DFT results

formula; case; theory; remark; result
a-(Ta2O5)0.504(ZrO2)0.496; -; r²SCAN with HSE06's shift; a learned potential made the glass; "calculated Tauc gap 4.813 eV; refractive index at 633 nm 2.148"
a-(HfO2)0.889(Al2O3)0.111; -; r²SCAN+rVV10; a learned potential made the glass; "Cahill-Pohl minimum thermal conductivity at 300 K 0.98 W/(m K); Cahill-Pohl minimum thermal conductivity at high temperature 1.1 W/(m K); longitudinal speed of sound 5.00 km/s; transverse speed of sound 2.65 km/s"
amorphous Cu50Mo50 alloy; -; r2SCAN; "a learned potential made the glass; the alloy has partly unmixed; some cells are partly ordered; not converged"; thermopower at 300 K 3.0 μV/K
a-(HfO2)0.598(SrO)0.315(Al2O3)0.087; -; r2SCAN; a learned potential made the glass; static dielectric constant 14.666
a-(SiO2)0.78(B2O3)0.22; -; r²SCAN+rVV10; a learned potential made the glass; "electronic dielectric constant 2.11; static dielectric constant 3.59"
a-Ge31Si38Se31 (at.%); -; r²SCAN+rVV10; "a learned potential made the glass; this method failed its lab check; its conductivities tend to be low"; Allen-Feldman thermal conductivity (600 K) 0.270 W/(m K)
amorphous Fe65B28C7; -; r2SCAN; a learned potential made the glass; density 7.01 g/cm³
a-B0.38Y0.34Si0.28O0.786N0.569; -; r²SCAN+rVV10; a learned potential made the glass; "density 3.703 g/cm³; Young's modulus 109.271 GPa; mean coordination of the cations 4.478; mean bond length 1.957 Å; formation energy -2.372 eV/atom"
a-As42Te23Se35 (at.%); -; r²SCAN+rVV10; "a learned potential made the glass; this method failed its lab check; its conductivities tend to be low"; "Allen-Feldman thermal conductivity (100 K) 0.130 W/(m K); Allen-Feldman thermal conductivity (150 K) 0.137 W/(m K); Allen-Feldman thermal conductivity (200 K) 0.140 W/(m K); Allen-Feldman thermal conductivity (250 K) 0.141 W/(m K); Allen-Feldman thermal conductivity (400 K) 0.142 W/(m K); Allen-Feldman thermal conductivity (500 K) 0.143 W/(m K)"
a-(Al2O3)0.606(Ta2O5)0.229(TiO2)0.165; -; r²SCAN+rVV10; a learned potential made the glass; "density 4.883 g/cm³; Young's modulus 140.600 GPa; mean coordination of the cations 5.028; mean bond length 1.875 Å; formation energy -3.159 eV/atom"
a-Ge17Te83 (at.%); -; r²SCAN+rVV10; a learned potential made the glass; "harmonic heat capacity (500 K) 0.209 J/(g K); harmonic heat capacity (600 K) 0.210 J/(g K)"
a-Ga2O3–SnO2–In2O3 (44.4 mol% Ga2O3, 49.6 mol% SnO2, 6 mol% In2O3); -; r²SCAN with HSE06's shift; a learned potential made the glass; refractive index at 633 nm 2.003
a-C83Si17 (2.318 g/cm3); -; r²SCAN+rVV10; a learned potential made the glass; "harmonic heat capacity (100 K) 0.176 J/(g K); harmonic heat capacity (150 K) 0.339 J/(g K); harmonic heat capacity (200 K) 0.500 J/(g K); harmonic heat capacity (250 K) 0.648 J/(g K); harmonic heat capacity (300 K) 0.780 J/(g K); harmonic heat capacity (400 K) 0.997 J/(g K)"
amorphous InGaZnO4; oxygen-site vacancy, average over sites; HSE06; "this method missed its lab check; a learned potential made the glass"; "vertical level above valence band (charge 0 to +1) 0.92 eV; vertical level below conduction band (charge 0 to +1) 1.78 eV"
amorphous As14Se59Te27; -; r²SCAN+rVV10; "a learned potential made the glass; this method failed its lab check; its conductivities tend to be low"; "Allen-Feldman thermal conductivity (100 K) 0.129 W/(m K); Allen-Feldman thermal conductivity (150 K) 0.134 W/(m K); Allen-Feldman thermal conductivity (200 K) 0.136 W/(m K); Allen-Feldman thermal conductivity (250 K) 0.137 W/(m K); Allen-Feldman thermal conductivity (400 K) 0.138 W/(m K); Allen-Feldman thermal conductivity (500 K) 0.139 W/(m K)"
amorphous W75Hf11Ni8Si6 alloy (at.%); -; r2SCAN; "a learned potential made the glass; some cells are partly ordered"; "harmonic heat capacity (500 K) 0.149 J/(g K); harmonic heat capacity (600 K) 0.150 J/(g K)"
a-(HfO2)0.59(SiO2)0.317(La2O3)0.093; -; r²SCAN with HSE06's shift; a learned potential made the glass; "calculated Tauc gap 5.866 eV; refractive index at 633 nm 1.913"
a-Si0.73Al0.17Ti0.1O1.101N0.542; -; a learned potential; -; "density 2.704 g/cm³; number density 78.125 atoms/nm³; mean coordination of the cations 4.098"
amorphous Si59Mg41 oxide; -; r²SCAN+rVV10; a learned potential made the glass; density 2.65 g/cm³
a-As5Te32Se63 (at.%); -; r²SCAN+rVV10; a learned potential made the glass; "harmonic heat capacity (100 K) 0.205 J/(g K); harmonic heat capacity (150 K) 0.233 J/(g K); harmonic heat capacity (200 K) 0.245 J/(g K); harmonic heat capacity (250 K) 0.252 J/(g K); harmonic heat capacity (300 K) 0.255 J/(g K); harmonic heat capacity (400 K) 0.259 J/(g K)"
amorphous Hf70Nb30 oxide; -; r²SCAN+rVV10; a learned potential made the glass; "harmonic heat capacity (500 K) 0.373 J/(g K); harmonic heat capacity (600 K) 0.386 J/(g K)"
a-Al0.95La0.05O0.6N0.6; -; r²SCAN+rVV10; "a learned potential made the glass; this method failed its lab check; its conductivities tend to be low"; "Allen-Feldman thermal conductivity at 300 K 1.40 W/(m K); thermal diffusivity at 300 K 0.591 mm²/s"
amorphous Ge26Se74; -; r²SCAN+rVV10; "a learned potential made the glass; this method failed its lab check; its conductivities tend to be low"; "Allen-Feldman thermal conductivity (100 K) 0.123 W/(m K); Allen-Feldman thermal conductivity (150 K) 0.132 W/(m K); Allen-Feldman thermal conductivity (200 K) 0.137 W/(m K); Allen-Feldman thermal conductivity (250 K) 0.139 W/(m K); Allen-Feldman thermal conductivity (400 K) 0.142 W/(m K); Allen-Feldman thermal conductivity (500 K) 0.142 W/(m K)"
a-(SiO2)0.64(GeO2)0.36; -; r²SCAN+rVV10; a learned potential made the glass; "mean Born charge (Ge) 3.21 e; mean Born charge (O) -1.61 e; mean Born charge (Si) 3.25 e"